Computed values

crystal  symmetry  case  theory  Cr magnetic moment in the lowest-energy configuration [μB]
orthorhombic titanium monosilicide  Pnma, orthorhombic  vacancy-mediated migration of Cr, on Ti's site, paired with a vacancy of Ti, axes b < c < a  PBEsol on r2SCAN geometries  0.65